Computed values

SiC (F-43m, no. 216), Ge_Si at the ESF on the (111) plane, charge state 0
functional: HSE06 on r²SCAN geometries
remark: not checked against measurements
E_seg at the site nearest the fault plane, negative for binding: 0.015 eV
segregation energy at the lowest-energy site near the fault (negative = bound): -0.018 eV